Computed values

monoclinic Ba4I4Te in C2/m, no. 12, (010) facet, 9.7 Å thick layer; r2SCAN; surface energy σ 0.35 J/m2